Mg₃Au₂Al (space group Ibam) was studied in DFT-r2SCAN, where its mean net atomic charge of Mg from Bader analysis equals 1.54 e, its mean net atomic charge of Au from Bader analysis equals -3.05 e and its mean net atomic charge of Al from Bader analysis equals 1.47 e.
The 119Sn Mössbauer spectrum of Ca2AuSn2 (space group C2/m) was studied in DFT-r2SCAN, where its mean isomer shift δ with respect to CaSnO₃ or SnO₂ equals 1.92 mm/s.
Y₃Zn (space group P4/mmm) was studied in DFT-r2SCAN (remark: metallic, and in good metals electrons carry most of the heat), where its electronic contribution to the thermal conductivity at 300 K (Wiedemann–Franz law) equals 7.7 W m-1 K-1, its ratio of bulk to shear moduli (K/G) equals 1.67, its longitudinal wave velocity equals 4.07 km/s, its shear wave velocity equals 2.35 km/s, its mean sound speed equals 2.61 km/s, its Debye temperature equals 255 K and its κph,min equals 0.53 W m-1 K-1.
Within DFT-r2SCAN, Sc₂PdSi₃ (space group Cm) is found to have a scandium 3d occupation number per atom of 2.0, an EF-referenced center of mass of the occupied Sc 3d partial DOS of -2.12 eV, a palladium 4d occupation number per atom of 9.3, an EF-referenced center of mass of the occupied Pd 4d partial DOS of -4.34 eV, a silicon 3p occupation number per atom of 3.0 and an EF-referenced center of mass of the occupied Si 3p partial DOS of -3.96 eV.
Within r2SCAN+rVV10, La4PtSe2S (space group P2/m) is found to have a stiffness matrix element C46 of 10.2 GPa.
Within DFT-r2SCAN, BaNi₅Ge₃ (space group Cmcm) is found to have a mean atomic volume of 15.5 Å^3/atom.
Within r2SCAN+U, Ra₄CaU₃O₁₂ (space group C2/m) is found to have a ΔEf of -3.41 eV per atom.
Within DFT-r2SCAN, HfPd₈Zn₂ (space group C2/m) is found to have a real part of the dielectric constant at a wavelength of 633 nm of -4.0 and an absorptive part ε2 of the complex permittivity for 633 nm light of 23.
lithium tetrachloroaurate (space group C2/c) was studied in DFT-r2SCAN, where its mean net atomic charge of Li from Bader analysis equals 0.91 e, its mean net atomic charge of Au from Bader analysis equals 0.86 e and its mean net atomic charge of Cl from Bader analysis equals -0.44 e.
Within DFT-r2SCAN, the 193Ir Mössbauer resonance in Ba₃Ir₄Sn₄ (space group I4̄3m) is found to have an Ir isomer shift relative to Ir metal of -0.69 mm/s.
Within DFT-r2SCAN, Li₃PuTi₂S₆ (space group C2/m) is found to have a first-neighbor distance r(Li–S) of 2.51 Å, a first-neighbor distance r(Ti–S) of 2.51 Å and a first-neighbor distance r(Pu–S) of 2.72 Å.
CaAu₂Sb (space group Pmmm) was studied in DFT-r2SCAN, where its calculated band gap Eg equals 0.00 eV.
Ruddlesden-Popper barium orthostannate was studied in r2SCAN + spin-orbit coupling, where its r2SCAN band gap with spin-orbit coupling equals 3.45 eV.
Mn₂ZrGe₄O₁₂ (space group P4/nbm) was studied in r2SCAN+U, where its K0 equals 142 GPa.
La₅Al₂Sn₅ (space group C2/m) was studied in DFT-r2SCAN, where its mean net atomic charge of La from Bader analysis equals 1.35 e, its mean net atomic charge of Al from Bader analysis equals 0.42 e and its mean net atomic charge of Sn from Bader analysis equals -1.52 e.
Gd₂GeMoO₈ (space group I4̄) was studied in DFT-r2SCAN, where its germanium 4p occupation number per atom equals 1.0, its band center ε_4p − E_VBM of occupied Ge states equals -3.31 eV, its molybdenum 4d occupation number per atom equals 3.3, its band center ε_4d − E_VBM of occupied Mo states equals -4.88 eV, its oxygen 2p occupation number per atom equals 4.8 and its band center ε_2p − E_VBM of occupied O states equals -2.38 eV.
Within r2SCAN shifted to the HSE06 gap, AcMgReO₆ (space group P312) is found to have a refractive index extrapolated to infinite wavelength of 2.17, an electronic dielectric constant of 4.73, a RI at 589 nm of 2.28, a double refraction at long wavelengths of 0.035, a birefringence value (Δn) at λ = 589 nm of 0.046 and an Abbe coefficient of 14.
Within r2SCAN+rVV10, C₁₈H₁₂Br₂ (space group P2₁/c) is found to have a conduction-band effective mass of 1.80 m_0.
C₁₁H₇Cl₂NS (space group P2₁) was studied in r2SCAN+rVV10, where its ΔEf equals 0.01 eV per atom.
Cm(SO₄)Cl (space group P2₁/c) was studied in DFT-r2SCAN, where its Cm 6d orbital occupancy per atom equals 1.2, its center of gravity of occupied Cm 6d states relative to the valence band edge Ev equals -3.59 eV, its Cm 5f orbital occupancy per atom equals 7.1, its center of gravity of occupied Cm 5f states relative to the valence band edge Ev equals -1.04 eV, its sulfur 3p occupation number per atom equals 1.2 and its band center ε_3p − E_VBM of occupied S states equals -6.59 eV.
infinite-layer SrCuO₂ was studied in DFT-r2SCAN, where its mean net atomic charge of Sr from Bader analysis equals 1.58 e, its mean net atomic charge of Cu from Bader analysis equals 0.99 e and its mean net atomic charge of O from Bader analysis equals -1.28 e.
Within r2SCAN+rVV10, LiCe₂Br₆ (space group C2/m) is found to have an electron effective mass me* along the b direction of 9.8 m_0.
Within DFT-HSE06, NiClF₂ (space group R3̄m) is found to have a maximum magnitude of the atomic-sphere moment μ(Ni) of 1.75 μ_B, a maximum magnitude of the atomic-sphere moment μ(Cl) of 0.96 μ_B and a maximum magnitude of the atomic-sphere moment μ(F) of 0.10 μ_B.
TaMo₅ (space group P4/mmm) was studied in DFT-r2SCAN, where its ħω_p (intraband, unscreened) equals 7.25 eV, its smallest principal Drude plasma energy ħω_p equals 7.02 eV, its lowest bulk plasmon energy equals 10.98 eV, its solar-weighted absorptance of an optically thick sample equals 35 %, its visible light transmittance of a 10 nm film equals 15 % and its width of the hyperbolic region equals 0.00 eV.